First-principles data

Calculations on CH₂N on N-terminated ε-TaN(10-11) with rev-vdW-DF2 yield a closest C(ads)–Ta(surf) contact of 2.32 Å, a closest H(ads)–Ta(surf) contact of 2.21 Å, a closest N(ads)–Ta(surf) contact of 2.16 Å, a largest C-H bond length inside the adsorbate of 1.14 Å and a length of the C–N bond in the adsorbed state of 1.42 Å.